crystal  case  functional  remark  result
reaction Ru(cymene)(tmm)* → Ru(tmm)* + cymene* on Ru(0001) precovered with 3.8 NH per nm²  1.59 nm² cell, cymene: p-cymene, tmm: trimethylenemethane  harmonic transition-state theory on rev-vdW-DF2  this method missed its lab check on clean surfaces' barriers; the path may rise further; only an estimate, as no saddle converged; may be too fast, as any rise to the separated fragments isn't counted  log₁₀ of the forward rate constant k<sub>f</sub> (s⁻¹) at 200 °C 1.7; log₁₀ of the forward rate constant k<sub>f</sub> (s⁻¹) at 300 °C 3.9; log₁₀ of the forward rate constant k<sub>f</sub> (s⁻¹) at 400 °C 5.4
the reaction Mo(cyclo[CCHCHCHCH])(CH2CHCH2)(CO)2* → Mo(CH2CHCH2)(CO)2* + cyclo[CCHCHCHCH]* on Mo(110)  -  harmonic transition-state theory on RPBE//rev-vdW-DF2  an adsorbate's ring lies on the surface, and has nearly left its metal  log₁₀ of the forward rate constant k<sub>f</sub> (s⁻¹) at 200 °C 8.8; log₁₀ of the forward rate constant k<sub>f</sub> (s⁻¹) at 300 °C 9.5; log₁₀ of the forward rate constant k<sub>f</sub> (s⁻¹) at 400 °C 10.0
CHCHCCH(O)CH<sub>2</sub>CH<sub>2</sub>CC* + O* -> CCHCCH(O)CH<sub>2</sub>CH<sub>2</sub>CC* + OH* on Ir (100)  -  harmonic transition-state theory on r2SCAN+rVV10//rev-vdW-DF2  the same calculation in rev-vdW-DF2 missed its lab check on barriers  log10 of the forward rate constant in s⁻¹ at 200 °C, per site at unit coverages 5.5; log10 of the forward rate constant in s⁻¹ at 300 °C, per site at unit coverages 6.8; log10 of the forward rate constant in s⁻¹ at 400 °C, per site at unit coverages 7.8; base-10 logarithm of the per-site reverse rate constant in s⁻¹ at 300 °C and unit coverages 8.3
the reaction Ni(Me-amd)* + H* → Ni* + HMe-amd* on Al-terminated NiAl(100)  HMe-amd: N,N'-dimethylacetamidine, Me-amd: N,N'-dimethylacetamidinate  harmonic transition-state theory on RPBE//rev-vdW-DF2  -  log10 of the forward rate constant in s⁻¹ at 200 °C, per site at unit coverages -3.1; log10 of the forward rate constant in s⁻¹ at 300 °C, per site at unit coverages -0.3; log10 of the forward rate constant in s⁻¹ at 400 °C, per site at unit coverages 1.7; base-10 logarithm of the per-site reverse rate constant in s⁻¹ at 300 °C and unit coverages 0.5
decomposition step of surface-bound cyclic C(CH<sub>2</sub>CH<sub>3</sub>)(SiI)CHCHCHCH to cyclic C(CH<sub>2</sub>CH<sub>3</sub>)(Si)CHCHCHCH plus adsorbed I on Co/Si-terminated CoSi<sub>2</sub>(110)  -  harmonic transition-state theory on RPBE//rev-vdW-DF2  -  log₁₀ of the forward rate constant k<sub>f</sub> (s⁻¹) at 200 °C 9.0; log₁₀ of the forward rate constant k<sub>f</sub> (s⁻¹) at 300 °C 9.8; log₁₀ of the forward rate constant k<sub>f</sub> (s⁻¹) at 400 °C 10.3; base-10 logarithm of the per-site reverse rate constant in s⁻¹ at 300 °C and unit coverages 3.8
reaction Ru(EtCp)2* → Ru(EtCp)* + (EtCp)* on Al-terminated RuAl(100) precovered with 6.2 CH3 per nm²  1.61 nm² cell  harmonic transition-state theory on RPBE//rev-vdW-DF2  only an estimate, as no saddle converged; may be too fast, as any rise to the separated fragments isn't counted; the reactant is unbound in this method, so this means little  log₁₀ of the forward rate constant k<sub>f</sub> (s⁻¹) at 200 °C -19.3; log₁₀ of the forward rate constant k<sub>f</sub> (s⁻¹) at 300 °C -13.8; log₁₀ of the forward rate constant k<sub>f</sub> (s⁻¹) at 400 °C -9.9
CH<sub>3</sub>C(O)O(a) → CH<sub>2</sub>C(O)O(a) + H(a) on the Rh(100) facet  -  harmonic transition-state theory on rev-vdW-DF2  this method missed its lab check on barriers  log₁₀ of the forward rate constant k<sub>f</sub> (s⁻¹) at 200 °C 6.5; log₁₀ of the forward rate constant k<sub>f</sub> (s⁻¹) at 300 °C 7.3; log₁₀ of the forward rate constant k<sub>f</sub> (s⁻¹) at 400 °C 7.9; base-10 logarithm of the per-site reverse rate constant in s⁻¹ at 300 °C and unit coverages 7.6